Calculated properties

A substitutional zinc impurity at the silicon site (Zn_Si) in hexagonal TaSi2 (tantalum disilicide) (No. 180) was studied in r2SCAN (remark: not checked against measurements), where its E_sol(Zn), μ_Zn = E_bulk(Zn), μ_Si = E_bulk(Si) equals 0.62 eV. The band of the bend of CH bonded to two C and Hf (mixed with the Si-O stretch of OH bonded to Si; the 5th highest in wavenumber of 6 such; 2 modes per cell) at the reacting site after the step O-H* + HfCp(NMe2)3 → O-Hf(C5H5)(NMe2)2* + HNMe2 on α-cristobalite SiO2(101) surface with 4.9 single silanol groups per nm² (1.6 nm² cell) was studied in PBEsol (remark: such values missed their lab check in r2SCAN+rVV10; the product may have lower forms), where its intensity-weighted band centre (harmonic) equals 882 1/cm. An In atom (bonded to 6 O; 2.74 Å from the defect) at interstitial H (charge -1; as a hydroxyl; nearest metals Zn at 2.3 Å, Zn at 2.6 Å, Zn at 2.6 Å, In at 2.7 Å and Ga at 3.0 Å) in amorphous oxide with a metal composition of In:Ga:Zn = 5:1:3 was studied in r2SCAN (remark: not checked against measurements; a learned potential made the glass; it may ionize in a larger cell; metals trap two of the electrons, and in HSE06 such forms are almost never as stable as charge +1; without the cell's charged background, about 0.2 eV higher per unit of positive charge; with the core hole its sign may differ), where its initial-state ΔBE(In 1s) vs. the In mean in the defect-free film equals 0.13 eV and its initial-state contribution to the In 1s binding energy shift, referenced to the same atom with no defect present equals 0.03 eV. Within r2SCAN+rVV10, the reaction PH2C(CH3)3(g) → PHC(CH3)3* + H* (dissociative adsorption) at the two atoms of one dimer (bare Si and bare Si) on otherwise Cl-covered Si(001)-2×1 (2.36 nm² cell) (remark: not checked against measurements) is found to have a precursor-state adsorption energy before reaction (negative = bound) of -2.06 eV and a ΔE_rxn from the separated reactants to the product of -2.40 eV. Interstitial gallium (Ga_i) in monoclinic InGaZnO4 (indium gallium zinc oxide) (No. 10) (with its cations ordered, net spin 1 μB at charge +2 and 0 μB at charge +1, in a metastable form at charge +1) was studied in HSE06 (remark: one charge is never the lowest (negative U); the same atoms are lower as another defect; such barriers missed their lab check, and real ones can be far lower), where its ΔE_b for hole capture, q = +1 (classical, from potential energy curves along the configuration coordinate) equals 0.85 eV. Within r2SCAN+rVV10//rev-vdW-DF2, CH3CH2CH2(ads) → CH3CH2CH(ads) + H(ads) on the Mo(321) surface (remark: not checked against measurements) is found to have a reaction energy at infinite separation of the adsorbed species of -0.17 eV. the Na + Pb system (two neutral atoms in free space) (lowest electronic state found, head-on collision, by centre-of-mass energy) was studied in scalar-relativistic CCSD(T) (remark: not checked against measurements), where its minimum internuclear distance at a collision energy of 300 eV equals 0.792 Å, its minimum internuclear distance at a collision energy of 1000 eV equals 0.554 Å and its minimum internuclear distance at a collision energy of 3000 eV equals 0.381 Å. the electron-induced loss of a singly charged iodine cation from gas-phase BBrI leaving neutral BBr and 2 free electrons was studied in ωB97M-V//ωB97X-D3(BJ) (remark: not checked against measurements), where its thermodynamic threshold (T = 0 K) equals 12.12 eV. Within a collision-limit estimate on r2SCAN-D4//PBE0-D3(BJ), the gas-phase reaction B(NMe2)2(OiPr) → B(NMe2)2 + OiPr (remark: not checked against measurements) is found to have a common logarithm of an upper bound on the high-pressure-limit rate constant in s⁻¹ at 200 °C of -34.6, a common logarithm of an upper bound on the high-pressure-limit rate constant in s⁻¹ at 300 °C of -25.0 and a common logarithm of an upper bound on the high-pressure-limit rate constant in s⁻¹ at 400 °C of -18.2. Within r2SCAN+rVV10, ZrO2:Sr (Pca2₁, 3.12% cation-site substitution, 1.56% of O sites vacant for charge balance) (clamped to the polar phase's (111) plane at +2% biaxial strain, in its own lowest orientation, one quasi-random Zr31SrO63 cell) is found to have a volume/cation of 34.91 Å3 and a σ_in-plane, mean (+ tensile, − compressive) of 5.8 GPa. fluorine interstitial (F_i) in amorphous In-Ga oxide with In:Ga = 3:1 (at a site where it rests at charge -1 as a fluoride ion, with F bonded to In at 2.09 Å, In at 2.34 Å, In at 2.37 Å, Fermi level at the conduction band minimum, against ½F2) was studied in HISS (remark: a learned potential made the glass; not checked against measurements; one site in one model; includes a lasting rearrangement of the glass), where its formation energy at charge -1 equals -3.55 eV. Within r2SCAN+rVV10//rev-vdW-DF2, CH3CHCH adsorbed on Si/Ti-terminated C54-TiSi2(131) (axes a < b < c) (remark: the same calculation in rev-vdW-DF2 missed its lab check) is found to have an energy of formation from CH4(g) and H2(g) of 1.95 eV. Within harmonic transition-state theory on r2SCAN+rVV10//rev-vdW-DF2, the reaction CH3CHCH2* → CH3CHCH* + H* on Co(0001) (remark: the same calculation in rev-vdW-DF2 missed its lab check on barriers) is found to have a log10 of the forward rate coefficient in s⁻¹ at 200 °C of 7.3, a log10 of the forward rate coefficient in s⁻¹ at 300 °C of 8.3, a log10 of the forward rate coefficient in s⁻¹ at 400 °C of 9.1, a base-10 logarithm of the per-site reverse rate constant in s⁻¹ at 300 °C and unit coverages of 8.1 and a log10 of the reactive sticking coefficient at 300 °C of 0.0. The reaction Sb (adatom) + Si (top layer) → Sb (top layer) + Si (adatom) (an adatom's exchange into the top layer) on 2×1-reconstructed clean Si(001) (2.36 nm² cell) was studied in r2SCAN+rVV10 (remark: a bare dimer is flat rather than buckled in some state; its electronic state is in doubt; other bonds change too), where its zero-point vibrational energy correction to the barrier height equals -0.04 eV. Within transition-state theory on rev-vdW-DF2//r2SCAN+rVV10, the reaction SiHCl2* → SiCl2* + H* (decomposition of an adsorbed fragment; the group's H moves to a surface Si atom that is three or more bonds from its site, and its Si atom bonds to a surface Ge atom that is two bonds from its site) at the two atoms of one dimer (Si-SiHCl2 and Si-H) on otherwise clean Si0.5Ge0.5(001)-(2×1) coherently strained to Si (−2.0% strain) (2.36 nm² cell) (remark: r2SCAN+rVV10 missed its lab check on barriers; a lower path may exist; one random arrangement of the alloy; the reference surface relaxed to a lower form) is found to have a log10[k(400 °C)/s⁻¹] of -0.2, a log10[k(600 °C)/s⁻¹] of 2.7, a log10[k(800 °C)/s⁻¹] of 4.6 and a log10[k(1000 °C)/s⁻¹] of 5.9. Within r2SCAN with spin–orbit coupling + Boltzmann transport, CaAg (Cmcm) (remark: the same calculation in r2SCAN missed its lab check) is found to have an electron-phonon resistivity at 295 K along [100] of 15.4 μΩ·cm, an electron-phonon resistivity at 295 K along [010] of 13.8 μΩ·cm, a phonon-limited electrical resistivity along c at 295 K of 7.65 μΩ·cm and a directionally averaged electron-phonon resistivity at 295 K of 11.2 μΩ·cm. A vacancy of O in hexagonal La2O3 (P-3m1) (charge 0, on the O site with 6 La at 2.73 Å) was studied in r2SCAN (remark: leaves out electrons in basins with no nucleus), where its mean Bader charge per atom for 6 La atoms lying 2.8 Å from the defect center equals 1.94 e, its mean Bader charge per atom for 6 O atoms lying 3.1 Å from the defect center equals -1.38 e, its Bader charge of one O atom 3.9 Å from the defect center equals -1.44 e, its mean Bader charge per atom for 3 O atoms lying 4.0 Å from the defect center equals -1.44 e and its mean Bader charge per atom for 2 O atoms lying 5.1 Å from the defect center equals -1.36 e. the (100) facet of δ-Ni2Si (b < a < c setting), Ni-terminated, with adsorbed CN (1.05 nm² cell) was studied in rev-vdW-DF2, where its work function for an areal density of 3.8 adsorbates per nm² equals 6.33 eV, its mean atoms-in-molecules (Bader) net charge per adsorbate at 3.8 per square nanometre equals -0.64 e, its work function for an areal density of 4.8 adsorbates per nm² equals 6.52 eV, its mean atoms-in-molecules (Bader) net charge per adsorbate at 4.8 per square nanometre equals -0.62 e, its work function for an areal density of 5.7 adsorbates per nm² equals 6.59 eV and its mean atoms-in-molecules (Bader) net charge per adsorbate at 5.7 per square nanometre equals -0.66 e. Within transition-state theory with Eckart tunneling on r2SCAN-D4//ωB97X-D3(BJ), the homogeneous gas reaction MoCl5 + H → MoCl4 + HCl (abstraction by H) (remark: not checked against measurements) is found to have a log10(k_∞/cm³ molecule⁻¹ s⁻¹) at 100 °C of -8.8, a log10(k_∞/cm³ molecule⁻¹ s⁻¹) at 200 °C of -9.0, a log10(k_∞/cm³ molecule⁻¹ s⁻¹) at 300 °C of -9.1 and a log10(k_∞/cm³ molecule⁻¹ s⁻¹) at 400 °C of -9.2. Within PBEsol on HSE06 geometries, the yttrium–vacancy complex (Y_Hf–V_O) in monoclinic hafnium(IV) oxide (charge 0, spin 1/2, on the O site with 3 Hf at a mean 2.08 Å, about C1 symmetry) is found to have an integrated spin density summed over all Hf sites of 0.51 electrons, an integrated spin density summed over all O sites of 0.33 electrons and an integrated spin density summed over all Y sites of 0.16 electrons. Within PBEsol, layered hexagonal (held flat) GaN with Zr on 12.5% of the cation sites and compensating vacancies on 4.17% of the cation sites (stress-free, one quasi-random Ga40Zr6N48 cell) (remark: the same calculation in HSE06 missed its lab check) is found to have a calculated band gap (counting any defect levels) of 1.49 eV. Within r2SCAN+rVV10//rev-vdW-DF2, SiF3N(CH3)2 on the Mo/Si-terminated (110) surface of tetragonal MoSi2 (remark: the same calculation in rev-vdW-DF2 missed its lab check) is found to have a ΔE_ads (negative for stable adsorption) of -0.85 eV and a formation energy, gas references CH4, NH3, SiH4, HF and H2 of -3.50 eV. Within harmonic transition-state theory on RPBE//rev-vdW-DF2, the reaction AlH(CH3)Cl* → Al(CH3)Cl* + H* on Al/Co-terminated CoAl(110) is found to have a base-10 logarithm of the per-site reverse rate constant in s⁻¹ at 300 °C and unit coverages of 11.5 and a log10 of the reactive sticking coefficient at 300 °C of 0.0. Within scalar-relativistic ωB97M-V, the Ni + W system (two neutral atoms in free space) (lowest electronic state found, classical scattering by the repulsive part of the potential, by centre-of-mass energy) (remark: not checked against measurements) is found to have a transport cross-section σ_tr at E = 100 eV of 3.99 Å², a transport cross-section σ_tr at E = 300 eV of 2.64 Å², a transport cross-section σ_tr at E = 1000 eV of 1.56 Å² and a transport cross-section σ_tr at E = 3000 eV of 0.881 Å². Within r2SCAN+rVV10, Dy-substituted anatase TiO2 with 2 Dy on the Ti sublattice and 1 vacancy on the O sublattice per 12 f.u. (lowest arrangement found, stress-free, space group P1) (remark: not checked against measurements; the anatase cell is partly reconstructed) is found to have an average Ti bond length of 1.914 Å, an effective CN of Ti atoms of 5.1, an average Dy bond length of 2.295 Å and an effective CN of Dy atoms of 6.8. Within r2SCAN-D4//ωB97X-D3(BJ), gaseous CdBr (name: cadmium monobromide) (remark: not checked against measurements) is found to have a vertical ionization energy of 8.62 eV, a first adiabatic ionization energy of 8.57 eV, a vertical EA of 2.03 eV, an electron affinity (adiabatic) of 2.29 eV and a vertical photodetachment energy of the anion of 2.60 eV. Within rev-vdW-DF2//r2SCAN+rVV10, β-Si3N4(0001) (initially 6.0 F/nm² + 6.0 NH/nm²) after 2.7 (N → 3 F) exchanges per nm² (1.50 nm² cell) (remark: a rebuilt layer, which a real surface needn't reach; this coverage is unstable against its neighbours, or a lower structure was missed) is found to have a vacuum level offset between the modified and unmodified surfaces (modified minus unmodified), referenced to the bulk-like region of the slab of 0.72 eV. A C atom (in C12H31N4W; bonded to 3 H and C; one of 6 alike) of reacted W(NtBu)2(NMe2)2 (turned into C12H31N4W (with H from the slab, on O)) on amorphous Al2O3 with 7.2 OH per nm² (coverage 0.45 per nm²) was studied in HSE06 ΔSCF on r2SCAN+rVV10 geometries (remark: its lab check passed, but had no case like this; one small patch, and a learned potential made the glass; the surface is metastable, as it has a lower form; other products may be lower), where its C 1s XPS binding energy referred to the vacuum level of the surface before adsorption and calibrated to a single measured peak equals 290.29 eV. Within PBE0-D3(BJ), the gas-phase reaction RhI → Rh + I (remark: not checked against measurements; spin-orbit coupling is treated only roughly; a ground state's spin is unsure) is found to have a bond dissociation enthalpy (BDE) at 298 K of 285.6 kJ/mol and a reaction entropy at a temperature of 298 K and a pressure of 1 bar of 93 J/(mol K). Within optB88-vdW//rev-vdW-DF2, the reaction Ru(acac)2(CO)2* → Ru(CH3C(O)CHC(CH2)O)(acac)(CO)2* + H* on Ru(0001) precovered with 7.5 H per nm² (1.59 nm² cell, acac: acetylacetonate) (remark: the same calculation in rev-vdW-DF2 missed its lab check on clean surfaces' barriers; any barrier to entering the layer is left out) is found to have a saddle-point energy with respect to the gaseous reactant of -2.34 eV. The (223) facet of NiSi2 (nickel disilicide) (fluorite structure, unreconstructed, terrace ending in a whole Si-Ni-Si layer, vicinal to (111), second lowest-energy edge termination in PBEsol at midway chemical potentials, whose least coordinated atom is Si with 5 neighbours, with 1 more Si atom per period than the crystal and its terraces would have) was studied in PBEsol (remark: not checked against measurements), where its work function equals 4.65 eV. the He + Ru system (two neutral atoms in free space) (lowest electronic state found, relative to the separate atoms) was studied in scalar-relativistic LDA (remark: not checked against measurements), where its V(r = 0.7 Å) equals 65.88 eV, its V(r = 0.8 Å) equals 39.17 eV, its V(r = 0.9 Å) equals 23.41 eV, its V(r = 1 Å) equals 13.81 eV, its V(r = 1.1 Å) equals 7.941 eV and its V(r = 1.2 Å) equals 4.406 eV.